Calculated properties

Crystal  System  Functional  Remark  Result
amorphous SiO2 film surface with an areal OH density of 4.1/nm²  reaction [C2H3O2]* + MoF6 → F* + [C2H3O2]MoF5 at a full inhibitor layer of acetic acid (bound by AcOH + OH* → C2H3O2* + H2O; 3.4 per nm²), less one molecule per cell,, 1.45 nm² periodic slab model  optB88-vdW//r2SCAN+rVV10  not checked against measurements; one patch of a glass that a learned potential made; the slab has a lower form  ΔE_rxn (separated reactants → adsorbed products) -1.09 eV; reaction energy between isolated reactants and isolated products 0.05 eV
reaction CH3CH2OH* + Cl* → CH3CH2O* + HCl* on the W(110) surface  -  rev-vdW-DF2  not checked against measurements  surface reaction energy ΔE, each adsorbate in its own cell 0.85 eV
CH3NC(CH3)(O)NCH3* → CH3NC(CH3)(O)NCH2* + H* on Co(0001)  -  rev-vdW-DF2  not checked against measurements  surface reaction energy ΔE, each adsorbate in its own cell -0.15 eV
In0.5Ga0.5As (110) surface, no adsorbates  etch step *InF2 + HF(g) → *InF2-F + H (on 1 As) (HF splitting its H-F bond; once the site has reacted with 2 HF), in-plane supercell area: 1.46 nm2  RPBE//r2SCAN+rVV10  not checked against measurements; the alloy is an ordered stand-in  reaction energy ΔEr from the isolated reactants to the product -0.25 eV